Simulation summary

[PBEsol on r2SCAN geometries] TaN (tantalum mononitride) (space group P-62m, hexagonal), Na interstitial migration (remark: not checked against measurements; may not be converged with the cell's size): highest saddle-point energy along the Na diffusion path relative to bulk Na = 11.26 eV